Computed values

r2SCAN+rVV10 predicts that a shorted MFM stack of TaN(110)/o-Hf₀.₅Zr₀.₅O₂(001) (Pca21)/TaN(110) (8 cation planes thick, ordered alloy, rock-salt TaN strained to fit the film, abrupt single-domain model, polarization counted from cubic fluorite, at the interface that the polarization points toward) (remark: not checked against measurements; the film reconstructed here) has an areal density of contacts from the film's Hf to the electrode's Ta of 13.9 per nm², a shortest length of contacts from the film's Hf to the electrode's Ta of 2.88 Å and a mean length of contacts from the film's Hf to the electrode's Ta of 3.47 Å.
DD-PBE0 on HSE06 geometries predicts that Ni in an interstitial position in GaN (charge +1, spin 1/2, about Cs symmetry, nucleus: Ga with 4 N at 1.90 to 2.10 Å and 1 Ni at 2.31 Å, 2.31 Å from the atom with the most spin, mean of 2 alike) has a net spin on the atom (in its Voronoi cell) of -0.001 electrons.
PBE0-D3(BJ)//ωB97X-D3(BJ) predicts that the gas-phase dissociative ionization e⁻ + iPrNH2 → CH3CH(CH2)NH2 + H⁺ + 2 e⁻ (parent molecule: isopropylamine) has a thermochemical threshold energy at 0 K of 17.81 eV.
RPBE//rev-vdW-DF2 gives the reaction Ir(CH2CHCH2)3(g) + 51/2 H2O2(g) → Ir(s) + 9 CO2(g) + 33 H2O(g) (remark: this method missed its lab check, putting depositions too far uphill) an electronic reaction energy of -82.62 eV, a reaction free energy with each gas at 1 bar (200 °C) of -93.10 eV, a reaction free energy with each gas at 1 bar (300 °C) of -95.18 eV and a reaction free energy with each gas at 1 bar (400 °C) of -97.21 eV.
r2SCAN+rVV10 predicts that the reaction B2H6 → B2H5* + H* on bare Si(100), with buckled dimers (p(2×2)) (1.18 nm² cell) (remark: not checked against measurements; other bonds change too) has a reaction energy (from the separated reactants to the adsorbed products) of -1.95 eV.
transition-state theory on RPBE//r2SCAN+rVV10 gives the etch step (*O)3SiF + H2(g) → (*O)2SiHF + *OH (H2 breaking the Si-O back bond) on α-cristobalite SiO₂(101) surface with 4.9 single silanols/nm² (1.63 nm² surface cell) (remark: r2SCAN+rVV10 missed its lab check on barriers) a log10 of the rate of crossing the barrier in s⁻¹ (from the gas at 1 Torr, per free site, 25 °C) of -40.6, a log10 of the rate of crossing the barrier in s⁻¹ (from the gas at 1 Torr, per free site, 250 °C) of -21.5 and a log10 of the rate of crossing the barrier in s⁻¹ (from the gas at 1 Torr, per free site, 600 °C) of -11.4.
PBEsol gives the step edge parallel to [11̄0] between (110) terraces of cubic NiAl (Pm3̄m) (one-layer step without reconstruction, taken from a (5 5 1̄) vicinal with 14.3 Å terraces, most stable PBEsol edge at the centre of the chemical potential window, lowest coordination at Al (CN 7), 0.5 more Al per period along the step than bulk and terraces account for, reported for the Ni atom of CN 9, counting neighbours out to 2.98 Å) an outward displacement from the bulk site (normal to the vicinal surface) of -0.17 Å, a mean change in its bond lengths from the bulk of -1.9 % and a centre of its occupied d states (relative to the Fermi level) of -2.00 eV.
r2SCAN+rVV10 on rev-vdW-DF2 geometries predicts that an ordered monolayer of the thiol C2H6S (R-SH → RS* + H*, R = ethyl, H* on a surface anion) on (001) face of bare monoclinic HfO₂ (remark: not checked against measurements; a small difference, which magnifies errors) has a reaction energy per added molecule (on going from 2.53 to 3.79 per nm², negative if favourable) of -1.3 eV.
PBE0-D3(BJ)//ωB97X-D3(BJ) gives SiH₃CHCH₂SiH₃⁺ formation from gas-phase (CH₂SiH₃)₂ (e⁻ + (CH₂SiH₃)₂ → SiH₃CHCH₂SiH₃⁺ + H + 2e⁻) (parent molecule: 1,4-disilabutane) (remark: not checked against measurements) a thermochemical threshold energy at 0 K of 10.91 eV.
HSE06 on r2SCAN geometries gives an O atom (bonded to 4 Zn; 3.30 Å from the defect) at interstitial H (charge -1; as a hydroxyl; nearest metals Zn at 2.4 Å, Zn at 2.4 Å, Zn at 2.6 Å, Zn at 2.8 Å and Zn at 2.9 Å) in amorphous In-Zn oxide (In:Zn = 1:5) (remark: such values missed their lab check; a learned potential made the glass; it may ionize in a larger cell; metals trap two of the electrons, and in HSE06 such forms are almost never as stable as charge +1; includes a lasting rearrangement of the glass) a quadrupole coupling C_Q of ¹⁷O of 1.10 MHz.
harmonic transition-state theory on optB88-vdW//rev-vdW-DF2 gives BH₂OH* → BHOH* + H* on Mo(321) (remark: the same calculation in rev-vdW-DF2 missed its lab check on barriers) a log10 of the forward rate constant in s⁻¹ (200 °C) of 11.1, a log10 of the forward rate constant in s⁻¹ (300 °C) of 11.5, a log10 of the forward rate constant in s⁻¹ (400 °C) of 11.8, a log10 of the backward rate constant in s⁻¹ (300 °C, per site at unit coverages) of 6.2 and a log10 of the reaction probability per collision from the gas (300 °C) of 0.0.
r2SCAN molecular dynamics gives a recoiling C atom in SiC (F-43m) (bonded to 4 Si, 184-atom cell at 0 K, kicked along [0.75 0.4 1], 54° from pointing at a bonded neighbour, on a line that passes 1.0 Å from the C atom 2.9 Å ahead, one trajectory after a recoil of 27.1 eV) a potential energy over the perfect crystal's (at 2.16 fs) of 1.90 eV, a potential energy over the perfect crystal's (at 3.24 fs) of 3.67 eV, a potential energy over the perfect crystal's (at 4.92 fs) of 6.32 eV, a potential energy over the perfect crystal's (at 7.31 fs) of 9.05 eV, a potential energy over the perfect crystal's (at 10.59 fs) of 12.42 eV and a potential energy over the perfect crystal's (at 15.87 fs) of 17.12 eV.
r2SCAN ΔSCF on r2SCAN+rVV10 geometries predicts that an O atom (bonded to H and C, and to Zr of the surface; donating an H bond to O) of intact adsorbed acetylacetone (enol) on pristine (1̄11) facet of m-ZrO₂ (coverage 0.75 × 10¹⁴ cm⁻²) (remark: its lab check passed, but had no case like this; at best metastable, as a reacted form is lower) has a core-level O 1s binding energy (from the vacuum level of the adsorbate-free surface, calibrated to one measured line) of 537.78 eV, a core-level O 1s binding-energy shift (relative to the substrate's own line) of 2.63 eV, an initial-state part of the O 1s shift (relative to the substrate's own line) of 1.31 eV and a final-state (screening) part of the O 1s shift (relative to the substrate's own line) of 1.32 eV.
a collision-limit estimate on r2SCAN-D4//PBE0-D3(BJ) gives the gas-phase reaction SiCl3(OSiH3) → SiCl2(OSiH3) + Cl (remark: not checked against measurements) a log10 of an upper bound on the high-pressure rate constant in s⁻¹ (200 °C) of -32.7, a log10 of an upper bound on the high-pressure rate constant in s⁻¹ (300 °C) of -23.9 and a log10 of an upper bound on the high-pressure rate constant in s⁻¹ (400 °C) of -17.8.
r2SCAN gives an O atom (bonded to 4 In; to 3 In without the defect; 3.48 Å from the defect) at an O vacancy (charge 0; the missing O was bonded to 2 In and 1 Ga; nearest metals In at 1.7 Å, In at 1.8 Å, Ga at 2.2 Å, Ga at 2.9 Å and In at 3.4 Å) in InGaZnO₄ in a low-density amorphous state at 5.24 g/cm³ (remark: not checked against measurements; a learned potential made the glass; with the core hole its sign may differ) an initial-state O 1s binding-energy shift (relative to its element's mean in the defect-free film) of -0.65 eV and an initial-state O 1s binding-energy shift (relative to the same atom without the defect) of -0.16 eV.
LAK on r2SCAN geometries gives an O atom (bonded to 2 In and 2 Zn; to 2 In and 1 Zn without the defect; 3.08 Å from the defect) at interstitial H (charge +1; as a hydroxyl; nearest metals Zn at 2.5 Å, In at 2.5 Å, Zn at 2.8 Å, In at 2.8 Å and Zn at 2.8 Å) in amorphous In-Ga-Zn oxide (In:Ga:Zn = 1:3:6) (remark: such values missed their lab check; a learned potential made the glass) a quadrupole coupling C_Q of ¹⁷O of -3.44 MHz.